compound	case	functional	time of maximum potential energy [fs]	displacement of the primary knock-on atom from its lattice site at maximum potential energy [Å]	Sb–Sb distance of closest approach in the simulation cell [Å]	minimum Sb–Te distance reached in the cell [Å]	Te–Te distance of closest approach in the simulation cell [Å]
Sb2Te3	lattice Te atom given an initial recoil energy, tetradymite structure, PKA bonded to 3 Sb, 140-atom supercell at 0 K, r2SCAN+rVV10 lattice constants, recoil direction [0.68 -1 0.32 0.05], 28° off the nearest bond direction, impact parameter 1.2 Å to the Te atom 4.1 Å ahead, single trajectory at a PKA energy of 18.8 eV	r2SCAN molecular dynamics	225.0	3.31	2.92	2.08	2.22